VMnCo4Ga2 (space group R3m), 75% unlike-species pairs, R3m ordering by PET-OMat-S (machine-learned potential) => modulus of rigidity (Hill average) 83.46 GPa, aggregate Young's modulus Y (VRH) 216.0 GPa, largest normal-mode wavenumber at the simulation cell's Brillouin-zone center 267.5 1/cm, total energy with respect to the R-3m configuration with 100% unlike-atom pairs 30.68 meV atom⁻¹, ν (Hill average) 0.294, longitudinal wave speed c_L in a polycrystal 5.835 km s⁻¹
Ba2GaVO6 (space group Fm-3m) by PET-MAD-S 1.6 (machine-learned potential) => modulus of rigidity (Hill average) 104.1 GPa, aggregate Young's modulus Y (VRH) 259.3 GPa, second-order elastic constant C11 264.5 GPa, second-order elastic constant C12 122.0 GPa, second-order elastic constant C44 134.3 GPa, ν (Hill average) 0.245
Co5NiTe8 (space group F-43m) by MACE-MPA-0 (machine-learned potential) => modulus of rigidity (Hill average) 39.47 GPa, aggregate Young's modulus Y (VRH) 103.2 GPa, second-order elastic constant C11 151.8 GPa, second-order elastic constant C12 57.93 GPa, second-order elastic constant C44 35.14 GPa, ν (Hill average) 0.307
Sr2AuSb (space group Fm-3m) by WC => modulus of rigidity (Hill average) 25.65 GPa, aggregate Young's modulus Y (VRH) 64.30 GPa, second-order elastic constant C11 87.18 GPa, second-order elastic constant C12 21.52 GPa, second-order elastic constant C44 21.74 GPa
MnNi3Te2Se2 (space group Cmm2) by SevenNet-l3i5 (machine-learned potential) => modulus of rigidity (Hill average) 13.99 GPa, aggregate Young's modulus Y (VRH) 38.86 GPa, ν (Hill average) 0.389, longitudinal wave speed c_L in a polycrystal 3.419 km s⁻¹, shear sound speed (polycrystalline) 1.458 km s⁻¹, Debye temperature derived from elastic moduli 179.8 K
PtMoO4 (space group P-1) by PET-MAD-S 1.6 (machine-learned potential) => modulus of rigidity (Hill average) 99.94 GPa, aggregate Young's modulus Y (VRH) 261.3 GPa, largest normal-mode wavenumber at the simulation cell's Brillouin-zone center 759.9 1/cm, energy per atom referenced to the P2/c atomic arrangement -23.37 meV atom⁻¹, ν (Hill average) 0.307, longitudinal wave speed c_L in a polycrystal 6.301 km s⁻¹
LiSbSe2 (space group R-3m) by PET-OMat-S (machine-learned potential) => modulus of rigidity (Hill average) 22.19 GPa, aggregate Young's modulus Y (VRH) 55.94 GPa, second-order elastic constant C11 77.99 GPa, second-order elastic constant C12 26.81 GPa, second-order elastic constant C13 21.71 GPa, second-order elastic constant C33 58.51 GPa
Li3NbO4 (space group I-42m) by DFT (PBEsol) => modulus of rigidity (Hill average) 31.50 GPa, aggregate Young's modulus Y (VRH) 81.25 GPa, second-order elastic constant C11 86.85 GPa, second-order elastic constant C12 53.26 GPa, second-order elastic constant C13 53.30 GPa
Co3Si (space group Pm-3m) by MACE-MPA-0 (machine-learned potential) => modulus of rigidity (Hill average) 76.77 GPa, aggregate Young's modulus Y (VRH) 207.7 GPa, second-order elastic constant C11 282.6 GPa, second-order elastic constant C12 211.5 GPa, second-order elastic constant C44 127.7 GPa, ν (Hill average) 0.353
Zr4TaN4 (space group I4/m) by PET-OMat-S (machine-learned potential) => modulus of rigidity (Hill average) 117.2 GPa, aggregate Young's modulus Y (VRH) 298.2 GPa, second-order elastic constant C11 399.8 GPa, second-order elastic constant C12 151.3 GPa, second-order elastic constant C13 116.9 GPa, second-order elastic constant C33 391.8 GPa
VRu7 (space group Fm-3m) by DFT (PBEsol) => modulus of rigidity (Hill average) 178.2 GPa, aggregate Young's modulus Y (VRH) 452.0 GPa, second-order elastic constant C11 475.9 GPa, second-order elastic constant C12 249.4 GPa, second-order elastic constant C44 241.5 GPa, ν (Hill average) 0.268
YIn3AlN5 (space group R3m) by SevenNet-0 (machine-learned potential) => modulus of rigidity (Hill average) 42.75 GPa, aggregate Young's modulus Y (VRH) 114.4 GPa, second-order elastic constant C11 186.9 GPa, second-order elastic constant C12 84.50 GPa, second-order elastic constant C13 72.34 GPa, second-order elastic constant C33 229.6 GPa